Calculated properties

Si3H8(ad) → SiH3SiHSiH3(ad) + H(ad) on Co/Si-terminated CoSi(100) precovered with CO at 3.4 × 10¹⁴ cm⁻², slab area 1.17 × 10⁻¹⁴ cm² per cell; harmonic transition-state theory on optB88-vdW//rev-vdW-DF2 (remark: the same calculation in rev-vdW-DF2 missed its lab check on clean surfaces' barriers; the barrier may be too low, as DFT didn't follow the whole path); log₁₀ of the reaction probability per gas-surface collision at 300 °C, without blocking by the layer 0.0
reaction MoH2Cp2* → MoH2(Cp)* + (Cp)* on Si-terminated tetragonal MoSi2(112) precovered with 6.1 Cl per nm², slab area 1.65 × 10⁻¹⁴ cm² per cell; harmonic transition-state theory on rev-vdW-DF2 (remark: this method missed its lab check on clean surfaces' barriers; the surface itself rearranges; the layer rearranges into a higher form than its reference, and a lower one may exist; the search may have missed a lower arrangement of the layer; may include a further rebuilding of the surface; DFT didn't follow the whole path; may be too fast, as any rise to the separated fragments isn't counted); log₁₀ of the reaction probability per gas-surface collision at 300 °C, without blocking by the layer -20.9
reaction Ru(cymene)(tmm)* → Ru(cyclo[C(C(CH3)2)CHCHC(CH3)CHCH])(tmm)* + H* on Ru(0001) precovered with 5.0 O per nm², 1.59 nm² cell, cymene: p-cymene, tmm: trimethylenemethane; harmonic transition-state theory on RPBE//rev-vdW-DF2 (remark: any barrier to entering the layer is left out; may be too fast, as any rise to the separated fragments isn't counted); log₁₀ of the reaction probability per gas-surface collision at 300 °C, without blocking by the layer -23.9
bond-breaking step MoOF4* → MoOF3* + fluorine adatom on molybdenum (110) with a preadsorbed CO density of 10.7 nm⁻², slab area 1.12 × 10⁻¹⁴ cm² per cell; harmonic transition-state theory on rev-vdW-DF2 (remark: this method missed its lab check on clean surfaces' barriers; any barrier to entering the layer is left out; may be too fast, as any rise to the separated fragments isn't counted); log₁₀ of the reaction probability per gas-surface collision at 300 °C, without blocking by the layer -0.8
reaction Rh(EtCp)(chd)* → Rh(chd)* + (EtCp)* on Rh(111) precovered with 1.3 (EtCp) per nm², 1.57 nm² cell, chd: 1,3-cyclohexadiene; harmonic transition-state theory on optB88-vdW//rev-vdW-DF2 (remark: the same calculation in rev-vdW-DF2 missed its lab check on clean surfaces' barriers; the path may rise further; any barrier to entering the layer is left out; only an estimate, as no saddle converged; may be too fast, as any rise to the separated fragments isn't counted); log₁₀ of the reaction probability per gas-surface collision at 300 °C, without blocking by the layer 0.0
the reaction WF6* → WF5* + F* on Si-terminated tetragonal WSi2(112) precovered with 18.5 W per nm², 1.24 nm² cell; harmonic transition-state theory on RPBE//rev-vdW-DF2 (remark: the layer is metastable; only an estimate, as no saddle converged; may be too fast, as any rise to the separated fragments isn't counted); log10 of the reactive sticking probability at 300 °C 0.0
H loss from Si2H6* to give SiH3SiH2* and H* on the Si-terminated (10-12) facet of TaSi2 already carrying 6.5 I adatoms per nm², slab area 1.53 × 10⁻¹⁴ cm² per cell; harmonic transition-state theory on rev-vdW-DF2 (remark: this method missed its lab check on clean surfaces' barriers; the surface itself rearranges; the layer rearranges into a higher form than its reference, and a lower one may exist; the search may have missed a lower arrangement of the layer; any barrier to entering the layer is left out); log₁₀ of the reaction probability per gas-surface collision at 300 °C, without blocking by the layer -11.8
reaction HCOOH* → HCO* + OH* on Ir(111) precovered with 1.9 (MeCp) per nm², slab area 1.61 × 10⁻¹⁴ cm² per cell; harmonic transition-state theory on rev-vdW-DF2 (remark: this method missed its lab check on clean surfaces' barriers; any barrier to entering the layer is left out); log₁₀ of the reaction probability per gas-surface collision at 300 °C, without blocking by the layer -2.3
dissociation of adsorbed SiH3N(CH3)2 into SiH2N(CH3)2* and H* on the Ni/Si-terminated (111) surface of NiSi at a Cp precoverage of 1.9 nm⁻², slab area 1.54 × 10⁻¹⁴ cm² per cell; harmonic transition-state theory on optB88-vdW//rev-vdW-DF2 (remark: the same calculation in rev-vdW-DF2 missed its lab check on clean surfaces' barriers; the saddle has no imaginary mode on a rigid slab; any barrier to entering the layer is left out; the saddle is mainly another motion than the bond's breaking; may be too fast, as any rise to the separated fragments isn't counted); log₁₀ of the reaction probability per gas-surface collision at 300 °C, without blocking by the layer -0.2
reaction Si2Cl6* → 2 SiCl3* on Ni-terminated δ-Ni2Si(100) (axes b < a < c) precovered with 22.9 Ni per nm², slab area 1.05 × 10⁻¹⁴ cm² per cell; harmonic transition-state theory on RPBE//rev-vdW-DF2 (remark: the path may rise further; only an estimate, as no saddle converged; may be too fast, as any rise to the separated fragments isn't counted; further bonds break past the saddle); log10 of the reactive sticking probability at 300 °C -11.5
reaction Co(tmeda)Cl2* → Co(CH3N(CH2)CH2CH2N(CH3)CH3)Cl2* + H* on Si-terminated CoSi2(111) precovered with 8.1 H per nm², 1.49 nm² cell, tmeda: tetramethylethylenediamine; harmonic transition-state theory on rev-vdW-DF2 (remark: this method missed its lab check on clean surfaces' barriers; the layer has a lower arrangement that the search missed; the barrier may be far too high, as the path may not begin at the reactant's lowest pose; may be too fast, as any rise to the separated fragments isn't counted); log₁₀ of the reaction probability per gas-surface collision at 300 °C, without blocking by the layer -4.1
the reaction Ni(Me-amd)2* → Ni(Me-amd)* + Me-amd* on Al/Ni-terminated NiAl(110) precovered with 12.2 Al per nm², 1.64 nm² cell, Me-amd: N,N'-dimethylacetamidinate; harmonic transition-state theory on r²SCAN+rVV10//rev-vdW-DF2 (remark: the same calculation in rev-vdW-DF2 missed its lab check on clean surfaces' barriers; the barrier may be far too high, as the top wasn't joined to the reactant; no saddle, as the path falls straight to the products; may be too fast, as any rise to the separated fragments isn't counted; further bonds break past the saddle); log10 of the reactive sticking probability at 300 °C 0.0
reaction Ru(C6H6)(chd)* → Ru(cyclo[CH2CHCHCHCHCH])(C6H6)* + H* on Al-terminated RuAl(100) precovered with 16.1 H per nm², 1.61 nm² cell, chd: 1,3-cyclohexadiene; harmonic transition-state theory on RPBE//rev-vdW-DF2 (remark: any barrier to entering the layer is left out; DFT didn't follow the whole path; may be too fast, as any rise to the separated fragments isn't counted); log₁₀ of the reaction probability per gas-surface collision at 300 °C, without blocking by the layer -22.7
ligand dissociation step AlH2(Me-amd)(ad) → AlH2(ad) + Me-amd(ad) on the Al/Rh-terminated (110) face of RhAl, Me-amd: N,N'-dimethylacetamidinate; harmonic transition-state theory on RPBE//rev-vdW-DF2 (remark: only an estimate, as no saddle converged; further bonds break past the saddle); log10 of the reactive sticking probability at 300 °C -1.6
Cl loss from Al(CH3)2Cl* to give Al(CH3)2* and Cl* on the Al-terminated (110) facet of Al3Ti already carrying 15.0 F adatoms per nm², slab area 1.4 × 10⁻¹⁴ cm² per cell; harmonic transition-state theory on rev-vdW-DF2 (remark: this method missed its lab check on clean surfaces' barriers; the layer has a lower arrangement that the search missed; the surface itself rearranges; the layer rearranges into a higher form than its reference, and a lower one may exist; may include a further rebuilding of the surface; any barrier to entering the layer is left out; only an estimate, as no saddle converged; may be too fast, as any rise to the separated fragments isn't counted); log₁₀ of the reaction probability per gas-surface collision at 300 °C, without blocking by the layer 0.0
loss of CO from adsorbed Ni(CO)4, giving Ni(CO)3* and CO*, on Si-terminated NiSi2(111) already carrying 5.2 CH3 per nm², slab area 1.15 × 10⁻¹⁴ cm² per cell; harmonic transition-state theory on r²SCAN+rVV10//rev-vdW-DF2 (remark: the same calculation in rev-vdW-DF2 missed its lab check on clean surfaces' barriers; any barrier to entering the layer is left out; may be too fast, as any rise to the separated fragments isn't counted); log₁₀ of the reaction probability per gas-surface collision at 300 °C, without blocking by the layer -4.8
the reaction AlH3(N(CH3)3)* → AlH2(N(CH3)3)* + H* on Al-terminated Al3Ta(110) precovered with 8.6 CH3O per nm², 1.4 nm² cell; harmonic transition-state theory on rev-vdW-DF2 (remark: this method missed its lab check on clean surfaces' barriers; the layer has a lower arrangement that the search missed; the surface itself rearranges; the layer rearranges into a higher form than its reference, and a lower one may exist; any barrier to entering the layer is left out; only an estimate, as no saddle converged; may be too fast, as any rise to the separated fragments isn't counted); log₁₀ of the reaction probability per gas-surface collision at 300 °C, without blocking by the layer -8.1